Computed values

crystal  space group  case  theory  remark  result  measured
gas-phase dissociative ionization e⁻ + SiH2(NMe2) → SiH(NMe2)⁺ + H + 2 e⁻  -  -  r2SCAN-D4//ωB97X-D3(BJ)  not checked against measurements  E<sub>th</sub> (thermochemical, 0 K) 10.16 eV  -
amorphous oxide with a metal composition of In:Ga:Zn = 4:1:1  -  O atom (bonded to 3 In and 1 Ga; to 2 In and 1 Ga without the defect; 3.08 Å from the defect) at an O vacancy holding one H (charge +1; as H on metal; the missing O was bonded to 2 In and 1 Ga; nearest metals In at 2.0 Å, In at 2.2 Å, Ga at 2.9 Å, In at 3.3 Å and In at 3.9 Å)  DFT-r2SCAN  such values missed their lab check; a learned potential made the glass; includes a lasting rearrangement of the glass  NQCC C_Q for ¹⁷O -3.38 MHz; EFG asymmetry parameter η 0.82  -
amorphous SiO<sub>2</sub> with a methylated surface, used as a model of SiOCH, having 2.8 Si-CH<sub>3</sub> and 1.4 OH per square nanometer  -  H2O adsorbed on a full inhibitor layer of butylphosphonic acid (bound by BuPO3H2 + OH* → PC4H10O3* + H2O; 0.7 per nm²), in-plane cell area 1.45 nm²  ωB97M-V//r2SCAN+rVV10  r2SCAN+rVV10 missed its lab check on layers' densities and losses; one patch of a glass that a learned potential made; the slab may have a lower form  E<sub>ads</sub> of the molecule (negative = bound) -0.45 eV  -
gas-phase dissociative ionization e⁻ + BMe(NH2)2 → B(NH2)2⁺ + CH3 + 2 e⁻  -  -  r2SCAN-D4//ωB97X-D3(BJ)  not checked against measurements  E<sub>th</sub> (thermochemical, 0 K) 10.06 eV  -
low-density non-crystalline InGaZnO<sub>4</sub> (mass density 5.24 g/cm³)  -  O atom (bonded to 2 In and 1 Zn at 1.97 to 2.13 Å), no defects, quench #7  HSE06 on r2SCAN geometries  such values missed their lab check; a learned potential made the glass  NQCC C_Q for ¹⁷O 4.56 MHz  -
gaseous Mo(acac)3  -  10 Pa in 100 Pa of N2, acac: acetylacetonate  unimolecular rate theory on r2SCAN-D4//PBE0-D3(BJ)  the same calculation in ωB97M-V missed its lab check on main-group rates  decadic logarithm of the maximum total rate coefficient for single-step unimolecular decomposition in s⁻¹ at 100 °C -21.7; decadic logarithm of the maximum total rate coefficient for single-step unimolecular decomposition in s⁻¹ at 200 °C -12.6; decadic logarithm of the maximum total rate coefficient for single-step unimolecular decomposition in s⁻¹ at 300 °C -7.9; decadic logarithm of the maximum total rate coefficient for single-step unimolecular decomposition in s⁻¹ at 400 °C -4.5; lower bound on decomposition temperature T<sub>dec</sub>, defined by a total one-step unimolecular rate of 0.01 s⁻¹ 500 °C  -
gaseous IrCp(CO)(PMe3)⁺  -  doublet, cation of: carbonyl(cyclopentadienyl)(trimethylphosphine)iridium  ωB97X-D3(BJ)  -  zero-point vibrational energy 5.732 eV  -
Cu-doped stepped Ru(10-15) (one dopant atom on the Ru site 2.3 Å below the surface)  -  -  rev-vdW-DF2  -  perpendicular height of copper measured from the outermost atoms of the clean surface -2.38 Å; deviation of the copper atom from the regular lattice position 0.09 Å; shortest Cu–Ru distance 2.58 Å; Bader charge of the copper atom 0.10 e; largest host-lattice atomic displacement u<sub>max</sub> 0.08 Å  -
the aqueous cleavage of the Si-N bond of Si(CH2SiH3)(OH)2-NHSiH3 (a cluster model of SiCN) by OH⁻  -  3 further explicit waters, etchant at 1 mol/L, an alternative to the lowest path found, associative path  r2SCAN-D4/SMD//B3LYP-D4  this method missed its lab check; ωB97M-V's Si-N barriers are far below those from measured etch rates  ΔG‡ at 25 °C (maximum rise in G from the reactants or any prior minimum) 70.6 kJ/mol  -
AlN  P63mc  ordered alloy with Y on 1 of 2 Al sites, wurtzite structure, neutral AlYN2 cell of symmetry P3m1, Y fills whole (0001) planes, in tension along [0001], other stresses relaxed  DFT-r2SCAN  -  elastic strain energy per atom under a tensile strain of 1% 0.6 meV/atom; elastic strain energy per atom under a tensile strain of 2.5% 4.1 meV/atom; elastic strain energy per atom under a tensile strain of 5% 17.5 meV/atom; elastic strain energy per atom under a tensile strain of 7.5% 40.8 meV/atom; elastic strain energy per atom under a tensile strain of 10% 74.0 meV/atom; elastic strain energy per atom under a tensile strain of 12.5% 116.2 meV/atom  -
dissociative electron capture by gaseous OsBr<sub>2</sub> to give OsBr + Br⁻  -  -  PBE0-D3(BJ)//ωB97X-D3(BJ)  not checked against measurements; includes a large, rough spin-orbit shift  E<sub>th</sub> (thermochemical, 0 K) 0.32 eV  -
sapphire (Al<sub>2</sub>O<sub>3</sub>)  -  Hf incorporated on the Al sublattice (HfAl), 1×10²⁰ cm⁻³ of defects in the +1 charge state, neglecting phonon-carrier scattering  PBEsol (partly with r2SCAN force constants) + T-matrix and Boltzmann transport  the same calculation in r2SCAN missed its lab check on dopants that give free carriers  mean inverse phonon lifetime at 2 THz from the defect mass difference alone 4.6 ns⁻¹; mean inverse phonon lifetime at 3 THz from the defect mass difference alone 77 ns⁻¹; mean inverse phonon lifetime at 4 THz from the defect mass difference alone 510 ns⁻¹; mean inverse phonon lifetime at 6 THz from the defect mass difference alone 78 ns⁻¹; mean inverse phonon lifetime at 8 THz from the defect mass difference alone 67 ns⁻¹; mean inverse phonon lifetime at 12 THz from the defect mass difference alone 39 ns⁻¹  -
a-In-Zn-O (cation ratio In:Zn = 1:1)  -  O atom (bonded to 1 In and 3 Zn; 3.57 Å from the defect) at interstitial H (charge +1; as a hydroxyl; nearest metals Zn at 2.4 Å, In at 2.5 Å, Zn at 2.6 Å, In at 2.6 Å and In at 2.7 Å)  DFT-r2SCAN  not checked against measurements; a learned potential made the glass; without the cell's charged background, about 0.2 eV higher per unit of positive charge; with the core hole its sign may differ  initial-state O 1s core-level binding energy shift relative to the O average in the defect-free film -0.27 eV; change in the atom's initial-state O 1s binding energy on introducing the defect 0.37 eV  -
dissociative (e,2e) reaction of gas-phase AlH<sub>2</sub>(OSiH<sub>3</sub>) leading to neutral AlH(OSiH<sub>3</sub>) and the H⁺ ion  -  -  r2SCAN-D4//ωB97X-D3(BJ)  not checked against measurements  E<sub>th</sub> (thermochemical, 0 K) 17.01 eV  -
gas-phase reaction [LuI3]2 → 2 LuI3  -  -  a collision-limit estimate on r2SCAN-D4//PBE0-D3(BJ)  not checked against measurements  upper-bound log10 k(p→∞) at 200 °C, with k in s⁻¹ -3.2; upper-bound log10 k(p→∞) at 300 °C, with k in s⁻¹ 0.7; upper-bound log10 k(p→∞) at 400 °C, with k in s⁻¹ 3.5  -
loss of O⁻ from gaseous ReOBr⁻ to give ReBr  -  -  ωB97M-V//ωB97X-D3(BJ)  not checked against measurements; includes a large, rough spin-orbit shift; a ground state's spin is unsure  0 K dissociation energy 7.41 eV  -
zinc-blende GeSi  F-43m  Gd on Ge's site  DFT-HSE06  not checked against measurements  highest stable charge state 1 e; lowest stable charge state -1 e  -
Ag  Fm-3m  (111) surface, unreconstructed  DFT-PBEsol  not checked against measurements  surface energy 1.0 J m⁻²  Ag (Fm-3m): mean surface energy = 1.14 J/m²
aqueous cleavage of the B-N bond of B(OH)2-NHBH2 (a cluster model of boron nitride) by H3PO4  -  with 3 extra explicit water molecules and 1 M etchant, via an associative route  ωB97M-V/SMD//B3LYP-D4  this method missed its lab check  ΔG‡ at 25 °C (maximum rise in G from the reactants or any prior minimum) 91.1 kJ/mol; log10 k (Eyring, per bond, k in s⁻¹, 25 °C, 1 M etchant) -3.2; log_10 of the per-bond second-order Eyring rate constant (M⁻¹ s⁻¹) at 25 °C in the dilute limit -3.2  -
diamond (C)  -  Si-vacancy complex (VC–SiC), lowest formation energy configuration for each q  DFT-HSE06  -  thermodynamic transition level ε(0/-1) relative to the valence band maximum at a hydrostatic volumetric strain of -1.5% 1.425 eV; thermodynamic transition level ε(0/-1) relative to the valence band maximum at a hydrostatic volumetric strain of +1.5% 1.439 eV; (0/-1) transition level above the valence band maximum under -2% biaxial (001) in-plane strain, for the lowest-energy orientation 1.181 eV; (0/-1) transition level above the valence band maximum under +2% biaxial (001) in-plane strain, for the lowest-energy orientation 1.141 eV; ε(0/-1) − E<sub>VBM</sub> for the lowest-energy orientation under [110] uniaxial stress at -1% strain 1.357 eV; ε(0/-1) − E<sub>VBM</sub> for the lowest-energy orientation under [110] uniaxial stress at +1% strain 1.330 eV  -
reaction Rh(cod)(Cp)* → Rh(cyclo[CH2CH2CHCHCH2CHCHCH])(Cp)* + H* on Rh(111) precovered with 7.6 O per nm²  -  1.57 nm² cell, cod: 1,5-cyclooctadiene  harmonic transition-state theory on rev-vdW-DF2  this method missed its lab check on clean surfaces' barriers; the layer rearranges into a higher form than its reference, and a lower one may exist; the search may have missed a lower arrangement of the layer; may be too fast, as any rise to the separated fragments isn't counted  lg(k<sub>fwd</sub>/s⁻¹) at 200 °C 6.9; lg(k<sub>fwd</sub>/s⁻¹) at 300 °C 8.1; lg(k<sub>fwd</sub>/s⁻¹) at 400 °C 8.9  -
amorphous In-Zn oxide (In:Zn = 1:3)  -  Zn atom (bonded to 4 O; 3.15 Å from the defect) at an O vacancy (charge 0; the missing O was bonded to 1 In and 3 Zn; nearest metals Zn at 1.6 Å, Zn at 1.8 Å, In at 1.9 Å, Zn at 3.1 Å and Zn at 3.2 Å)  HSE06 on r2SCAN geometries  such values missed their lab check; a learned potential made the glass; it may ionize in a larger cell  zinc-67 quadrupolar coupling C_Q -19.3 MHz  -
β-Si<sub>3</sub>N<sub>4</sub>(0001) with surface group densities of 6.0 nm⁻² for NH<sub>2</sub> and 6.0 nm⁻² for NH  -  etch step (*N)2(*NH)HfF + HF(g) + H2O(g) → (*N)2HfF2···*NH2 + H2O(g) (HF adding across the Hf-N back bond (to *NH), with H2O as the proton's relay; Hf in place of the reacting Si atom; the site also has a dative bond to *NH), A<sub>cell</sub> = 1.50 nm²  r2SCAN+rVV10  -  change in outward dipole moment per cell after the reaction step and removal of any gaseous product, relative to the surface before the step -0.15 e Å  -
HF<sub>2</sub>⁻ attack in aqueous solution that breaks the Si–Si bond of SiH<sub>2</sub>-Si on a (100)-type edge of a ten-atom silicon cage passivated with hydrogen  -  with 3 extra explicit water molecules and 1 M etchant, via an associative route  ωB97M-V/SMD//B3LYP-D4  this method missed its lab check  complexation free energy at 25 °C (reactant complex minus separated reactants) 26.1 kJ/mol; free energy of activation from the separated reactants to the first transition state at 25 °C (Si–F bond formation with 2 hydrogen transfers) 70.3 kJ/mol; ΔG of the first intermediate (adduct) vs. separated reactants at 25 °C 52.6 kJ/mol; ΔG(IM2) relative to isolated reactants (bond cleaved, new group on central atom, T = 25 °C) 76.9 kJ/mol; TS3 free energy referenced to the free reactants (H transfer, 25 °C) 77.1 kJ/mol; Gibbs energy ΔG of the post-reactive complex relative to the reactants at infinite separation (25 °C) -55.0 kJ/mol  -
gas-phase reaction SiI3OCH(CH2N(CH3)2)(CH3) → SiI2OCH(CH2N(CH3)2)(CH3) + I  -  -  r2SCAN+rVV10//PBE0-D3(BJ)  -  reaction enthalpy Δ<sub>r</sub>H at T = 298 K 236.0 kJ/mol  -
InF<sub>3</sub>(01-12) slab  -  ligand transfer F* + Hacac → acac* + HF, which hands acac to a top In atom (originally bonded to 6 F), 1.17 nm² slab cell  r2SCAN+rVV10  the product has a lower form  zero-point correction to ΔE<sub>r</sub>, non-interacting reactants to non-interacting products -0.10 eV  -
the Σ57 (445)[1-10] symmetric tilt grain boundary in fcc Cu  -  -  LAK + Landauer transport  the same calculation in r2SCAN missed its lab check; a lower structure may exist  resistance-area product 0.106 fΩ m²; 1 − T̄ (T̄ = mean electron transmission probability) 10.6 %; ballistic Landauer conductance per unit area 0.9968 ×10¹⁵ S/m²  -
clean Si(100)-p(2×2) with buckled dimers  -  surface Si atom (bonded to 3 Si, and to Si of the adsorbate; 0.4 Å below the adsorbate-free surface's top heavy atom; one of 2 alike) beside intact adsorbed SiCl2, at a coverage of 0.85/nm²  PBEsol ΔSCF on r2SCAN+rVV10 geometries  its lab check passed, but had no case like this; at best metastable, as a reacted form is lower  Si 2p3/2 binding energy (referenced to the vacuum level of the adsorbate-free surface, calibrated to one measured line) 104.15 eV; silicon 2p3/2 core-electron binding energy shift (ΔCEBE) from the same level in the substrate -0.19 eV  -
Zn at the Ge site of monolayer GeS in its puckered, phosphorene-type phase (free-standing)  -  -  DFT-HSE06  not checked against measurements  formation energy when neutral (from hcp Zn and diamond-structure Ge) -0.74 eV  -
unsupported 6-cation-layer HfO<sub>2</sub> (010) slab cleaved from the monoclinic P21/c phase  -  after adsorption of 1 H<sub>2</sub>O per 26 Å² on each of the two surfaces  HSE06 on r2SCAN+rVV10 geometries  not checked against measurements  ΔE vs. bulk m-phase (P21/c) and free H<sub>2</sub>O at 0 K 182.3 meV per cation  -
amorphous SiO2 with one OH group to six Si (modelled as Si36O75H6)  -  one NH3 molecule, at one cell's bottleneck, in a ring of 10 Si and 10 O atoms, centred 2.21 Å from the nearest atom of the undisturbed glass, closest contact H to O 2.02 Å  PBE0-D3(BJ) on r2SCAN+rVV10 geometries  not checked against measurements; the glass is a bond-switching model; a lower path may be missing  percolation barrier for permeation through the glass, measured from the free gas 0.40 eV; bottleneck energy of the easiest diffusion path through the glass, relative to the most stable site 1.27 eV  -
reaction Co(tmeda)Cl* → Co(tmeda)* + Cl* on Al/Co-terminated CoAl(110)  -  tmeda: tetramethylethylenediamine  r2SCAN+rVV10//rev-vdW-DF2  the same calculation in rev-vdW-DF2 missed its lab check; the energy of spin polarization is rev-vdW-DF2's; the program warned about an electronic state; may be too high, as its change with spin is borrowed; the slab's lower magnetic state isn't used  activation energy from the adsorbed reactant 0.13 eV  -